Calculations on Hg(SCN)Cl (space group Pnma, orthorhombic) with r2SCAN+D4 yield an ε(0) of 9.5.
With r2SCAN+rVV10, we obtain for Cs₂LiAlF₆ (space group P3̄m1, trigonal) an ε(0) of 6.5.
Calculations on NaScSe2 (space group P3m1) with r2SCAN+rVV10 yield an ε(0) of 12.6.
With DFT-PBEsol, we obtain for ferruccite (NaBF4) (space group Cmcm) an ε(0) of 4.7.
Calculations on InGaS2 (space group P-1) with r2SCAN+rVV10 yield an ε(0) of 12.1.
Calculations on CuVO3 (space group R3c) with DFT (r2SCAN) yield an ε(0) of 28.9.
With DFT (r2SCAN), we obtain for Li₆UO₆ (space group R3̄m, rhombohedral) an ε(0) of 6.6.
With DFT (r2SCAN), we obtain for Li₂ThN₂ (space group P3̄m1, trigonal) an ε(0) of 23.7.
Calculations on Na5H(OH)4 (space group C2) with DFT (r2SCAN) yield an ε(0) of 7.8.
With r2SCAN+rVV10, we obtain for NaTl₂ScF₆ (space group Fm3̄m, cubic) an ε(0) of 28.3.
With r2SCAN+rVV10, we obtain for 6R-PbI₂ an ε(0) of 15.8. Experimentally, PbI2 (P-3m1) has a static permittivity of 20.8 (at 0.5-1 MHz).
Calculations on Li2BeF4 (space group Cmcm) with r2SCAN+rVV10 yield an ε(0) of 7.6.
With DFT (r2SCAN), we obtain for PtPS (space group P2₁/c, monoclinic) an ε(0) of 13.8.
With DFT (r2SCAN), we obtain for Na₃Mg(CO₃)₂Cl (space group Fd3̄, cubic) an ε(0) of 5.6.
Calculations on AgPbMgF₅ (space group Pm, monoclinic) with DFT (r2SCAN) yield an ε(0) of 12.7.
Calculations on KNaSiF₆ (space group R3, rhombohedral) with DFT (r2SCAN) yield an ε(0) of 6.1.
Calculations on ZrSeS2 (space group P21/m) with r2SCAN+rVV10 yield an ε(0) of 11.6.
Calculations on TlPbSCl (space group P1̄, triclinic) with r2SCAN+rVV10 yield an ε(0) of 29.5.
Calculations on Ga₂S₃ (space group R3m, rhombohedral) with r2SCAN+rVV10 yield an ε(0) of 12.0. As measured, Ga2S3 (γ, F-43m) has a static permittivity of 7.5 (298 K, infrared reflectivity).
With r2SCAN+rVV10, we obtain for HgMo₃Se₆ (space group P6̄m2, hexagonal) an ε(0) of 14.2.
With DFT (r2SCAN), we obtain for KMgP (space group P4/nmm, tetragonal) an ε(0) of 10.2.
Calculations on NaAlSiO4 (space group I-4) with DFT (r2SCAN) yield an ε(0) of 5.6. When NaAlSiO4 (nepheline, P63) is measured, the static permittivity is 6.2 (at 50 Hz).
Calculations on LiCaAs (space group P6₃/mmc, hexagonal) with r2SCAN+rVV10 yield an ε(0) of 33.4.
With r2SCAN+rVV10, we obtain for LiLaSe₂ (space group I4₁/amd, tetragonal) an ε(0) of 36.7.